amorphous InGaZnO4 (cooled at 270 K/ps), Ga atom (bonded to 4 O; 1.91 Å from the defect) at an O vacancy (charge +2; the missing O was bonded to 2 In and 1 Ga; nearest metals Ga at 1.9 Å, In at 2.4 Å, In at 2.6 Å, Ga at 3.5 Å and Ga at 3.5 Å) by r2SCAN (remark: such values missed their lab check; a learned potential made the glass) → ⁷¹Ga quadrupolar coupling constant C_Q 35.9 MHz, quadrupole asymmetry parameter η 0.31